Computed values

GGA-PBEsol predicts that Nb₃AsP₂ (Cm) has a shortest bond length from As to its first coordination sphere of 2.581 Å and a longest As–neighbour distance in the first coordination sphere of 2.615 Å.